## ordered Hf0.25Zr0.25Ti0.5Si (Pm, #6)
mBEEF results
ΔEf: -0.76 eV atom⁻¹

## ZrGe (F-43m)
RPA@r²SCAN results
ΔEf: 0.28 eV atom⁻¹

## FeMn2Mo3Nb3W3 (Imm2, #44)
r2SCAN meta-GGA results
remark: doubtful
ΔEf: 0.07 eV atom⁻¹

## Ge2MgRh2Y (P-3m1, #164)
DFT-LDA results
ΔEf: -0.82 eV atom⁻¹

## BeCdGeO4 (I-4)
DFT (PBEsol) results
ΔEf: -1.87 eV atom⁻¹

## AuGeP (P3m1, #156)
r2SCAN meta-GGA results
ΔEf: 0.13 eV atom⁻¹

## BaCuSn2 (R-3m, #166)
MACE-MPA-0 (machine-learned potential) results
ΔEf: -0.38 eV atom⁻¹

## La2Rh2Sb (Immm, #71)
r2SCAN meta-GGA results
ΔEf: -0.99 eV atom⁻¹

## Cs2AgTlF6 (Fm-3m)
SevenNet-l3i5+D3(BJ) (machine-learned potential) results
ΔEf: -2.20 eV atom⁻¹

## SrRuCdH6 (R3m)
r2SCAN meta-GGA results
ΔEf: -0.36 eV atom⁻¹

## Al2As2InN (Cm, #8)
r2SCAN meta-GGA results
ΔEf: -0.53 eV atom⁻¹

## ordered Ta0.5Nb0.5VN2 (Pmm2, #25)
DFT (PBEsol) results
ΔEf: -1.31 eV atom⁻¹

## RbIrSe2 (R-3m)
r²SCAN+rVV10 results
ΔEf: -0.75 eV atom⁻¹

## AuHf2Mo (Fm-3m, #225)
MS2 results
ΔEf: -0.31 eV atom⁻¹

## AgBeCuGeSe4 (I-4, #82)
DFT-LDA results
remark: doubtful: it includes the strain energy of another functional's geometry
ΔEf: -0.27 eV atom⁻¹

## ordered W0.5Mo0.5PtAl2 (Pmmm, #47)
PET-OMAD-S (machine-learned potential) results
ΔEf: -0.40 eV atom⁻¹

## ScNi4Sb (F-43m)
DFT (PBEsol) results
ΔEf: -0.40 eV atom⁻¹

## K2HfWO6 (Fm-3m)
LAK results
ΔEf: -2.89 eV atom⁻¹

## AuCuInGaSe4 (I-4)
optB88-vdW results
ΔEf: -0.36 eV atom⁻¹

## Hg5MgS4Te2 (P3m1)
DFT-LDA results
remark: doubtful: it includes the strain energy of another functional's geometry
ΔEf: -0.37 eV atom⁻¹

## HfNW (P31m, #157)
DFT-LDA results
remark: doubtful: it includes the strain energy of another functional's geometry
ΔEf: -1.05 eV atom⁻¹

## TaAu (P4/nmm)
vdW-DF3-opt1 results
ΔEf: -0.11 eV atom⁻¹

## S5Sb2 (C2/c, #15)
MACE-MPA-0 (machine-learned potential) results
ΔEf: 0.10 eV atom⁻¹

## AlNaS4Zn2 (I-42m, #121)
PET-MAD-S 1.6+D3(BJ) (machine-learned potential) results
ΔEf: -1.23 eV atom⁻¹